Computed values

monoclinic GeSi3 (P2/m), (001) face, 20.3 Å layer with hydrogen surface passivation by HSE06@PBE -> calculated direct gap E_g,dir 1.206 eV